Simulation summary

## Rh3Cu7 (C2/m)
HSE06 results
remark: doubtful: it includes the strain energy of another functional's geometry
ΔHf: 0.06 eV atom⁻¹